Relaxed structures from a DFT study of Ta on Ge's site in GeO2 (P42/mnm)

They can include metastable forms and reference structures, such as a clean host or a free molecule. Learned potentials proposed many of the starting structures, and made any amorphous part.

A periodic cell (Ge47O96Ta, charge +1), relaxed in HSE06:
144
Lattice="0 8.8155 8.5845 8.8155 0 -8.5845 0 8.8155 -8.5845" pbc="T T T"
O 7.464 7.464 -14.312
Ge 8.812 8.812 -14.306
O 7.945 5.279 -12.877
Ge 6.612 6.612 -12.877
O 5.278 7.945 -12.877
O 7.956 9.664 -12.877
Ge 6.614 11.015 -12.877
Ge 8.78 4.444 -11.426
O 7.464 7.464 -11.441
Ge 4.444 8.78 -11.426
Ge 8.812 8.812 -11.447
O 5.749 10.163 -11.445
O 7.457 11.874 -11.448
Ge 8.813 13.225 -11.449
O 7.958 5.265 -9.999
Ge 6.612 6.612 -10.015
O 5.265 7.958 -9.999
O 3.551 9.672 -10.014
O 7.958 9.667 -10.019
Ge 6.613 11.02 -10.013
O 5.273 12.38 -10.007
O 7.961 14.078 -10.017
O 7.471 3.053 -8.585
Ge 4.414 4.414 -8.593
O 5.76 5.76 -8.587
O 3.053 7.472 -8.585
O 7.464 7.464 -8.587
Ge 4.402 8.821 -8.573
Ge 8.809 8.809 -8.593
O 1.347 10.163 -8.552
O 5.752 10.17 -8.585
O 3.061 11.877 -8.552
O 7.471 11.869 -8.584
Ge 4.414 13.23 -8.576
O 5.759 14.575 -8.581
O 7.463 16.279 -8.581
Ge 8.809 17.625 -8.576
Ge 6.613 2.204 -7.155
O 5.273 3.565 -7.161
O 3.565 5.273 -7.161
O 7.961 5.263 -7.151
Ge 2.204 6.613 -7.155
Ge 6.612 6.612 -7.166
O 5.262 7.961 -7.151
O 7.95 9.659 -7.161
Ge 6.61 11.019 -7.155
O 7.958 14.081 -7.17
Ge 6.611 15.427 -7.154
O 7.958 0.852 -7.149
O 0.851 7.958 -7.149
O 3.554 9.669 -7.143
Ge 2.204 11.02 -7.123
O 5.266 12.372 -7.149
O 3.081 3.082 -5.796
O 5.749 1.348 -5.723
O 7.457 3.058 -5.72
Ge 4.444 4.445 -5.738
Ge 8.813 4.41 -5.719
O 1.347 5.749 -5.723
O 5.765 5.765 -5.723
O 3.058 7.457 -5.72
O 7.458 7.458 -5.723
Ge 4.41 8.814 -5.719
Ge 8.778 8.779 -5.738
O 1.348 10.164 -5.712
O 5.766 10.165 -5.72
O 3.06 11.875 -5.712
O 7.474 11.876 -5.723
Ge 4.411 13.227 -5.721
Ge 8.779 13.26 -5.743
O 5.759 14.575 -5.728
O 3.594 0.814 -4.292
Ta 2.203 2.204 -4.292
O 5.242 3.546 -4.292
O 0.813 3.595 -4.292
O 3.546 5.243 -4.292
O 7.957 5.267 -4.292
Ge 2.199 6.614 -4.292
Ge 6.611 6.612 -4.292
O 0.848 7.956 -4.292
O 5.266 7.957 -4.292
O 3.558 9.665 -4.292
O 7.981 9.677 -4.292
Ge 2.204 11.019 -4.292
Ge 6.609 11.024 -4.292
O 0.85 12.374 -4.292
O 5.267 12.375 -4.292
O 3.559 14.083 -4.292
Ge 2.208 15.425 -4.292
O 1.347 5.749 -2.861
O 5.765 5.765 -2.861
O 3.058 7.457 -2.864
O 7.458 7.458 -2.861
Ge 4.41 8.814 -2.865
O 1.348 10.164 -2.872
O 5.766 10.165 -2.864
O 3.06 11.875 -2.872
O 7.474 11.876 -2.861
Ge 4.411 13.227 -2.863
O 1.35 14.582 -2.864
O 5.759 14.575 -2.856
O 3.06 16.29 -2.861
O 3.081 3.082 -2.788
Ge 4.444 4.445 -2.846
Ge 8.778 8.779 -2.846
Ge 2.204 11.02 -1.461
Ge 2.204 2.204 -1.352
O 0.856 3.552 -1.43
O 3.565 5.273 -1.423
Ge 2.204 6.613 -1.429
Ge 6.611 6.612 -1.418
O 0.851 7.958 -1.435
O 5.262 7.961 -1.433
O 3.554 9.669 -1.441
O 7.95 9.659 -1.423
Ge 6.61 11.019 -1.429
O 0.854 12.37 -1.441
O 5.266 12.372 -1.435
O 3.556 14.081 -1.435
Ge 2.204 15.426 -1.429
O 0.843 16.766 -1.423
Ge 0.006 4.402 0.012
O 1.354 5.752 0
O 3.053 7.472 0.001
Ge 4.402 8.821 -0.011
O 1.347 10.162 -0.032
O 5.752 10.17 0.001
O 3.061 11.877 -0.032
Ge 0.005 13.218 -0.011
O 1.354 14.568 0.001
O 0.854 3.554 1.442
O 3.556 5.266 1.435
Ge 2.204 6.611 1.429
O 0.843 7.95 1.423
O 5.265 7.958 1.415
O 3.551 9.672 1.43
Ge 2.204 11.02 1.353
O 0.856 12.367 1.43
Ge 4.444 8.78 2.842
O 1.326 10.142 2.788
O 1.35 5.766 2.864
O 3.06 7.474 2.861
O 0.862 7.981 4.292
O 1.326 10.142 5.797

A periodic cell (Ge47O96Ta, net moment 1 μB), relaxed in HSE06:
144
Lattice="0 8.8155 8.5845 8.8155 0 -8.5845 0 8.8155 -8.5845" pbc="T T T"
O 7.468 7.469 -14.304
Ge 8.784 8.848 -14.289
Ge 6.613 6.609 -12.874
O 5.267 7.964 -12.883
O 7.952 9.68 -12.863
Ge 6.612 11.02 -12.874
Ge 4.414 8.822 -11.457
Ge 8.81 13.218 -11.456
Ge 8.81 4.402 -11.435
O 7.469 7.463 -11.444
O 5.76 10.168 -11.447
O 7.463 11.871 -11.447
O 7.957 5.26 -10.008
Ge 6.61 6.615 -10.017
O 5.284 7.978 -10.034
O 3.569 9.692 -10.034
O 7.96 9.671 -10.011
Ge 6.612 11.02 -10.017
O 5.263 12.368 -10.011
O 7.939 14.062 -10.034
O 3.084 7.492 -8.719
O 7.465 3.058 -8.589
Ge 8.81 4.403 -8.581
O 5.755 5.754 -8.587
O 7.458 7.467 -8.58
Ge 4.413 8.822 -8.604
Ge 8.813 8.818 -8.58
O 5.759 10.167 -8.582
O 3.059 11.866 -8.58
O 7.465 11.873 -8.582
Ge 4.41 13.221 -8.58
Ge 8.81 13.218 -8.604
O 5.766 14.572 -8.58
O 7.939 0.877 -7.153
Ge 6.612 2.204 -7.153
O 5.284 3.531 -7.153
O 3.608 5.207 -7.153
O 7.956 5.258 -7.153
Ta 2.204 6.612 -7.153
Ge 6.606 6.612 -7.153
O 5.236 7.947 -7.153
O 0.799 8.016 -7.153
O 3.539 9.644 -7.153
O 7.959 9.672 -7.153
Ge 2.203 11.014 -7.153
Ge 6.612 11.02 -7.153
O 5.264 12.367 -7.153
O 7.987 14.093 -7.153
Ge 6.617 15.428 -7.153
O 5.758 1.351 -5.718
O 3.061 3.061 -5.719
O 7.465 3.058 -5.718
Ge 4.44 4.376 -5.704
Ge 8.81 4.403 -5.726
O 5.755 5.754 -5.719
O 7.458 7.467 -5.726
Ge 4.413 8.822 -5.703
Ge 8.813 8.818 -5.726
O 1.346 10.163 -5.719
O 5.758 10.167 -5.725
O 3.059 11.866 -5.726
O 7.465 11.873 -5.725
Ge 4.41 13.221 -5.726
Ge 8.81 13.218 -5.703
O 5.766 14.572 -5.726
O 1.324 5.732 -5.587
O 3.084 7.492 -5.587
O 3.556 0.859 -4.299
Ge 2.201 2.205 -4.289
O 5.271 3.544 -4.279
O 3.567 5.249 -4.278
O 7.957 5.26 -4.299
Ge 6.61 6.615 -4.289
O 0.841 7.975 -4.278
O 5.284 7.977 -4.273
O 3.569 9.692 -4.273
O 7.96 9.671 -4.295
Ge 2.207 11.019 -4.289
Ge 6.612 11.02 -4.29
O 0.851 12.365 -4.299
O 5.263 12.368 -4.295
O 3.557 14.075 -4.306
O 7.939 14.062 -4.273
Ge 2.204 6.612 -4.215
O 3.055 3.062 -2.86
Ge 4.406 4.41 -2.852
O 5.754 5.761 -2.86
O 7.469 7.463 -2.862
Ge 0.002 8.814 -2.852
Ge 4.413 8.822 -2.85
O 1.353 10.162 -2.86
O 5.76 10.168 -2.859
O 3.055 11.878 -2.862
O 7.463 11.871 -2.859
Ge 4.406 13.225 -2.871
O 1.347 14.571 -2.909
O 5.754 14.577 -2.862
O 3.061 16.284 -2.909
O 1.347 5.755 -2.813
O 3.061 7.469 -2.813
Ge 2.204 15.427 -1.507
Ge 2.207 2.203 -1.433
O 0.851 3.549 -1.423
O 3.557 5.259 -1.416
Ge 2.204 6.612 -1.399
Ge 6.612 6.609 -1.433
O 0.851 7.965 -1.416
O 5.267 7.964 -1.423
O 3.556 9.675 -1.423
O 7.952 9.679 -1.443
Ge 2.201 11.021 -1.433
Ge 6.612 11.02 -1.433
O 0.838 12.347 -1.449
O 5.271 12.36 -1.443
O 3.567 14.064 -1.444
O 0.841 16.791 -1.444
O 1.324 14.547 -0.135
O 1.346 1.348 -0.003
O 1.348 5.756 0.014
O 3.06 7.468 0.014
O 7.468 7.469 -0.003
Ge 4.413 8.821 0.004
Ge 8.784 8.848 -0.018
O 1.349 10.174 0.004
O 5.758 10.166 -0.004
O 3.061 11.876 -0.003
Ge 4.44 13.192 -0.018
O 0.85 3.549 1.431
O 3.557 5.259 1.431
Ge 2.204 6.612 1.431
O 0.851 7.965 1.431
O 5.267 7.966 1.431
O 3.557 9.675 1.431
Ge 2.204 11.025 1.431
O 0.869 12.395 1.431
O 1.348 5.756 2.849
O 3.06 7.468 2.849
Ge 4.413 8.821 2.859
O 1.349 10.174 2.858
Ge 2.204 6.612 4.261
O 0.851 7.965 4.279
O 0.838 12.347 4.312
Ge 0.002 8.814 5.714
O 1.353 10.162 5.722

A periodic cell (Ge47O96Ta, charge +1), relaxed in DD-r2SCAN (24.9% exact exchange):
144
Lattice="0 8.7384 8.5328 8.7384 0 -8.5328 0 8.7384 -8.5328" pbc="T T T"
O 7.401 7.401 -14.226
Ge 8.734 8.735 -14.218
O 7.871 5.236 -12.798
Ge 6.553 6.554 -12.798
O 5.236 7.872 -12.798
O 7.883 9.582 -12.798
Ge 6.556 10.919 -12.798
Ge 8.701 4.407 -11.356
O 7.401 7.401 -11.371
Ge 4.406 8.701 -11.356
Ge 8.734 8.735 -11.378
O 5.697 10.071 -11.375
O 7.394 11.773 -11.379
Ge 8.736 13.11 -11.38
Ge 6.553 6.554 -9.953
O 3.518 9.589 -9.953
O 7.885 9.585 -9.958
Ge 6.555 10.923 -9.952
O 7.888 13.958 -9.957
O 7.885 5.222 -9.937
O 5.222 7.886 -9.937
O 5.23 12.269 -9.946
O 7.408 3.03 -8.532
Ge 4.375 4.376 -8.541
O 5.706 5.707 -8.534
O 3.029 7.409 -8.532
O 7.401 7.401 -8.534
Ge 4.364 8.744 -8.52
Ge 8.732 8.732 -8.541
O 1.332 10.071 -8.499
O 5.699 10.078 -8.532
O 3.037 11.776 -8.499
O 7.408 11.768 -8.531
Ge 4.375 13.114 -8.523
O 5.706 14.445 -8.529
O 7.401 16.14 -8.529
Ge 8.732 17.471 -8.523
O 7.885 0.847 -7.106
Ge 6.555 2.185 -7.111
O 5.23 3.531 -7.118
O 3.531 5.23 -7.118
O 7.888 5.219 -7.107
Ge 2.185 6.555 -7.111
Ge 6.553 6.554 -7.122
O 0.846 7.886 -7.106
O 5.219 7.889 -7.107
O 3.52 9.588 -7.099
O 7.877 9.577 -7.118
Ge 2.184 10.923 -7.079
Ge 6.552 10.923 -7.111
O 5.222 12.261 -7.106
O 7.885 13.961 -7.126
Ge 6.553 15.292 -7.111
O 3.058 3.058 -5.766
O 5.697 1.333 -5.689
O 7.394 3.035 -5.685
Ge 4.405 4.405 -5.704
Ge 8.736 4.371 -5.684
O 1.332 5.697 -5.689
O 5.712 5.712 -5.688
O 3.034 7.395 -5.685
O 7.395 7.395 -5.688
Ge 4.371 8.737 -5.684
Ge 8.702 8.703 -5.704
O 1.333 10.072 -5.677
O 5.713 10.073 -5.685
O 3.035 11.774 -5.677
O 7.41 11.775 -5.689
Ge 4.372 13.111 -5.686
Ge 8.701 13.145 -5.708
O 5.706 14.445 -5.693
O 3.565 0.804 -4.266
Ta 2.184 2.185 -4.266
O 5.198 3.512 -4.266
O 0.803 3.565 -4.266
O 3.512 5.198 -4.266
O 7.885 5.223 -4.266
Ge 2.18 6.556 -4.266
Ge 6.553 6.554 -4.266
O 0.843 7.884 -4.266
O 5.222 7.885 -4.266
O 3.524 9.584 -4.266
O 7.909 9.596 -4.266
Ge 2.184 10.923 -4.266
Ge 6.551 10.927 -4.266
O 0.845 12.262 -4.266
O 5.224 12.264 -4.266
O 3.525 13.963 -4.266
Ge 2.189 15.29 -4.266
O 1.333 10.072 -2.854
O 3.035 11.774 -2.854
O 3.058 3.058 -2.765
Ge 4.405 4.405 -2.827
O 1.332 5.697 -2.843
O 5.712 5.712 -2.843
O 3.034 7.395 -2.846
O 7.395 7.395 -2.844
Ge 4.371 8.737 -2.847
Ge 8.702 8.703 -2.827
O 5.712 10.073 -2.846
O 7.41 11.775 -2.843
Ge 4.372 13.111 -2.845
O 5.706 14.445 -2.838
O 1.334 14.451 -2.846
O 3.036 16.149 -2.843
Ge 2.184 10.923 -1.452
O 0.85 3.519 -1.42
O 3.531 5.23 -1.413
Ge 2.184 6.555 -1.42
Ge 6.553 6.554 -1.41
O 0.846 7.886 -1.426
O 5.219 7.889 -1.424
O 3.52 9.588 -1.432
O 7.877 9.577 -1.413
Ge 6.552 10.923 -1.42
O 0.849 12.259 -1.432
O 5.222 12.261 -1.426
O 3.522 13.961 -1.426
Ge 2.184 15.291 -1.42
O 0.838 16.616 -1.413
Ge 2.184 2.185 -1.342
Ge 0.005 4.364 0.013
O 1.339 5.699 0
O 3.029 7.409 0.001
Ge 4.364 8.744 -0.011
O 1.332 10.071 -0.032
O 5.699 10.078 0.001
O 3.037 11.776 -0.032
Ge 0.005 13.102 -0.011
O 1.339 14.438 0.001
Ge 2.184 10.923 1.344
O 0.849 3.52 1.434
O 3.522 5.222 1.427
Ge 2.184 6.553 1.421
O 0.838 7.878 1.415
O 5.222 7.886 1.406
O 3.518 9.589 1.422
O 0.85 12.257 1.422
O 1.334 5.713 2.848
O 3.036 7.411 2.844
Ge 4.406 8.701 2.824
O 1.311 10.05 2.767
O 0.857 7.91 4.267
O 1.311 10.05 5.768

A periodic cell (Ge47O96Ta, net moment 1 μB), relaxed in DD-r2SCAN (24.9% exact exchange):
144
Lattice="0 8.7384 8.5328 8.7384 0 -8.5328 0 8.7384 -8.5328" pbc="T T T"
O 7.404 7.407 -14.216
Ge 8.706 8.771 -14.201
Ge 6.554 6.551 -12.796
O 5.223 7.892 -12.805
O 7.88 9.597 -12.785
Ge 6.553 10.923 -12.795
Ge 8.732 4.364 -11.365
O 7.407 7.4 -11.375
Ge 4.374 8.744 -11.387
O 5.707 10.077 -11.378
O 7.4 11.77 -11.378
Ge 8.732 13.102 -11.387
Ge 6.553 6.557 -9.956
O 5.242 7.906 -9.973
O 3.536 9.611 -9.973
O 7.888 9.589 -9.95
Ge 6.553 10.923 -9.956
O 5.219 12.257 -9.95
O 7.865 13.94 -9.973
O 7.884 5.216 -9.947
O 3.061 7.431 -8.676
Ge 4.375 8.745 -8.552
Ge 8.731 13.101 -8.552
O 7.402 3.034 -8.537
Ge 8.733 4.364 -8.529
O 5.703 5.701 -8.536
O 7.395 7.405 -8.528
Ge 8.736 8.741 -8.528
O 5.705 10.075 -8.529
O 3.035 11.765 -8.528
O 7.401 11.771 -8.529
Ge 4.371 13.105 -8.528
O 5.712 14.442 -8.528
O 7.865 0.873 -7.11
Ge 6.553 2.185 -7.11
O 5.241 3.497 -7.11
O 3.579 5.159 -7.11
O 7.883 5.215 -7.11
Ta 2.184 6.554 -7.11
Ge 6.548 6.553 -7.11
O 0.789 7.949 -7.11
O 5.191 7.874 -7.11
O 3.504 9.561 -7.11
O 7.886 9.59 -7.11
Ge 2.184 10.918 -7.11
Ge 6.553 10.923 -7.11
O 5.22 12.256 -7.11
O 7.915 13.972 -7.11
Ge 6.559 15.293 -7.11
O 5.705 1.336 -5.682
O 3.037 3.036 -5.684
O 7.402 3.034 -5.682
Ge 4.401 4.337 -5.669
Ge 8.733 4.364 -5.69
O 5.703 5.701 -5.684
O 7.395 7.405 -5.691
Ge 4.375 8.745 -5.667
Ge 8.736 8.741 -5.691
O 1.332 10.072 -5.684
O 5.705 10.075 -5.69
O 3.035 11.765 -5.691
O 7.401 11.771 -5.69
Ge 4.371 13.105 -5.691
Ge 8.731 13.101 -5.667
O 5.712 14.442 -5.691
O 1.307 5.677 -5.544
O 3.061 7.431 -5.544
O 3.522 0.854 -4.272
Ge 2.181 2.185 -4.263
O 5.227 3.511 -4.252
O 3.533 5.206 -4.251
O 7.884 5.216 -4.272
Ge 6.553 6.557 -4.263
O 0.836 7.902 -4.251
O 7.888 9.589 -4.269
Ge 2.187 10.923 -4.263
Ge 6.553 10.923 -4.263
O 0.846 12.254 -4.272
O 5.219 12.257 -4.269
O 3.522 13.954 -4.28
Ge 2.184 6.554 -4.189
O 5.242 7.906 -4.246
O 3.536 9.611 -4.246
O 7.865 13.94 -4.246
Ge 4.367 13.11 -2.853
O 1.332 14.44 -2.891
O 3.036 16.144 -2.891
O 3.03 3.038 -2.842
Ge 4.367 4.371 -2.834
O 1.332 5.702 -2.796
O 5.7 5.708 -2.842
O 3.036 7.406 -2.796
O 7.407 7.4 -2.844
Ge 0.002 8.737 -2.833
Ge 4.374 8.744 -2.832
O 1.339 10.07 -2.842
O 5.707 10.077 -2.841
O 3.03 11.777 -2.844
O 7.4 11.77 -2.841
O 5.7 14.447 -2.844
Ge 2.184 15.292 -1.498
Ge 2.187 2.184 -1.424
O 0.846 3.516 -1.414
O 3.522 5.216 -1.407
Ge 2.184 6.554 -1.39
Ge 6.554 6.551 -1.424
O 0.846 7.892 -1.407
O 5.223 7.892 -1.414
O 3.522 9.592 -1.414
O 7.88 9.597 -1.434
Ge 2.181 10.924 -1.424
Ge 6.553 10.923 -1.424
O 0.832 12.235 -1.44
O 5.227 12.249 -1.434
O 3.533 13.944 -1.435
O 0.836 16.641 -1.435
O 1.307 14.415 -0.143
O 1.332 1.334 -0.003
O 1.333 5.703 0.014
O 3.035 7.405 0.014
O 7.404 7.407 -0.003
Ge 4.374 8.744 0.004
Ge 8.706 8.771 -0.018
O 1.333 10.082 0.005
O 5.705 10.074 -0.004
O 3.037 11.774 -0.003
Ge 4.401 13.075 -0.018
O 0.845 3.515 1.423
O 3.523 5.215 1.423
Ge 2.184 6.554 1.423
O 0.846 7.893 1.423
O 5.223 7.893 1.423
O 3.523 9.593 1.423
Ge 2.185 10.928 1.423
O 0.864 12.285 1.423
O 1.333 5.703 2.832
O 3.035 7.405 2.832
Ge 4.374 8.744 2.842
O 1.334 10.082 2.841
Ge 2.184 6.554 4.236
O 0.846 7.892 4.253
O 0.832 12.235 4.286
Ge 0.002 8.737 5.68
O 1.339 10.07 5.689

A periodic cell (Ge47O96Ta, net moment 1 μB), relaxed in r2SCAN:
144
Lattice="0 8.8232 8.6103 8.8232 0 -8.6103 0 8.8232 -8.6103" pbc="T T T"
O 7.476 7.477 -14.346
Ge 8.791 8.856 -14.331
Ge 6.618 6.615 -12.912
O 5.272 7.97 -12.922
O 7.957 9.689 -12.902
Ge 6.617 11.029 -12.912
Ge 8.817 4.406 -11.468
O 7.477 7.47 -11.478
Ge 4.417 8.829 -11.491
O 5.764 10.176 -11.481
O 7.47 11.883 -11.481
Ge 8.817 13.229 -11.491
O 5.289 7.983 -10.063
O 3.571 9.701 -10.063
O 7.945 14.076 -10.063
O 7.962 5.265 -10.037
Ge 6.616 6.62 -10.047
O 7.966 9.681 -10.041
Ge 6.617 11.029 -10.047
O 5.269 12.378 -10.041
O 3.086 7.498 -8.741
O 7.472 3.061 -8.614
Ge 8.817 4.406 -8.606
O 5.758 5.759 -8.612
O 7.465 7.475 -8.606
Ge 4.417 8.829 -8.629
Ge 8.82 8.826 -8.606
O 5.762 10.174 -8.607
O 3.063 11.877 -8.606
O 7.472 11.884 -8.607
Ge 4.414 13.233 -8.606
Ge 8.817 13.229 -8.629
O 5.769 14.583 -8.606
O 7.944 0.879 -7.174
Ge 6.617 2.206 -7.174
O 5.29 3.533 -7.174
O 3.61 5.213 -7.174
O 7.961 5.264 -7.174
Ta 2.205 6.618 -7.174
Ge 6.612 6.618 -7.174
O 0.801 8.022 -7.174
O 5.242 7.952 -7.174
O 3.54 9.654 -7.174
O 7.964 9.682 -7.174
Ge 2.205 11.024 -7.174
Ge 6.617 11.029 -7.174
O 5.27 12.377 -7.174
O 7.992 14.106 -7.174
Ge 6.622 15.441 -7.174
O 5.762 1.351 -5.734
O 3.064 3.065 -5.736
O 7.472 3.061 -5.734
Ge 4.443 4.38 -5.721
Ge 8.817 4.406 -5.742
O 5.758 5.759 -5.736
O 7.465 7.475 -5.743
Ge 4.417 8.829 -5.719
Ge 8.82 8.826 -5.743
O 1.346 10.17 -5.736
O 5.762 10.174 -5.741
O 3.063 11.877 -5.743
O 7.472 11.884 -5.741
Ge 4.414 13.233 -5.743
Ge 8.817 13.229 -5.719
O 5.769 14.583 -5.743
O 1.325 5.737 -5.607
O 3.086 7.498 -5.607
O 3.558 0.861 -4.311
Ge 2.203 2.207 -4.302
O 5.277 3.546 -4.291
O 3.569 5.254 -4.291
O 7.962 5.265 -4.311
Ge 6.616 6.62 -4.302
O 0.842 7.981 -4.291
O 5.289 7.983 -4.285
O 3.571 9.701 -4.285
O 7.966 9.681 -4.307
Ge 2.208 11.028 -4.302
Ge 6.617 11.029 -4.302
O 0.853 12.374 -4.311
O 5.269 12.378 -4.307
O 3.558 14.088 -4.318
O 7.945 14.076 -4.285
Ge 2.205 6.618 -4.227
O 3.058 3.066 -2.868
Ge 4.41 4.413 -2.86
O 5.757 5.765 -2.868
O 7.477 7.47 -2.87
Ge 0.001 8.822 -2.86
Ge 4.417 8.829 -2.858
O 1.353 10.169 -2.868
O 5.764 10.176 -2.867
O 3.058 11.889 -2.87
O 7.47 11.883 -2.867
Ge 4.41 13.237 -2.878
O 1.346 14.582 -2.918
O 5.757 14.588 -2.87
O 3.064 16.3 -2.918
O 1.346 5.759 -2.82
O 3.064 7.477 -2.82
O 0.84 12.357 -1.453
Ge 2.205 15.441 -1.511
Ge 2.208 2.205 -1.437
O 0.853 3.551 -1.427
O 3.558 5.265 -1.42
Ge 2.205 6.618 -1.402
Ge 6.618 6.615 -1.437
O 0.853 7.97 -1.42
O 5.272 7.97 -1.427
O 3.558 9.685 -1.427
O 7.957 9.689 -1.447
Ge 2.203 11.03 -1.437
Ge 6.617 11.029 -1.437
O 5.277 12.369 -1.447
O 3.569 14.078 -1.447
O 0.842 16.804 -1.447
O 1.325 14.561 -0.131
O 1.347 1.347 -0.002
O 1.347 5.76 0.015
O 3.063 7.476 0.015
O 7.476 7.477 -0.002
Ge 4.417 8.829 0.004
Ge 8.791 8.856 -0.017
O 1.348 10.181 0.005
O 5.762 10.174 -0.004
O 3.064 11.888 -0.002
Ge 4.443 13.203 -0.017
O 0.852 3.55 1.436
O 3.559 5.264 1.436
Ge 2.205 6.618 1.436
O 0.852 7.971 1.436
O 5.273 7.971 1.436
O 3.559 9.685 1.436
Ge 2.206 11.034 1.436
O 0.871 12.405 1.436
O 1.347 5.76 2.858
O 3.063 7.476 2.858
Ge 4.417 8.829 2.868
O 1.348 10.181 2.868
Ge 2.205 6.618 4.274
O 0.853 7.97 4.292
O 0.84 12.357 4.325
Ge 0.001 8.822 5.732
O 1.353 10.169 5.74
